1. C5H10N2F2 in C2/c: r2SCAN+rVV10 formation energy from the elements -0.38 eV/atom